Simulation summary

amorphous SiO2 surface bearing 4.1 OH groups per nm², reaction O-H* + Ru(dmbd)(CO)3 → O-Ru(CO)3(dmbd·H)* (Ru(dmbd)(CO)3 = tricarbonyl(2,3-dimethylbutadiene)ruthenium) at a full inhibitor layer of bis(dimethylamino)dimethylsilane (bound by SiMe2(NMe2)2 + H* → SiC4H12N* + C2H7N; 2.1 per nm²), less one molecule per cell,, 1.45 nm² cell, gas at 10 Pa | transition-state theory on ωB97M-V//r2SCAN+rVV10 (remark: not checked against measurements; one patch of a glass that a learned potential made; the reference layer relaxed to a lower form; the slab has a lower form; with estimated vibrations) | log10 of the surface reaction rate constant relative to the adsorbed state, k in s⁻¹, T = 250 °C: -9.4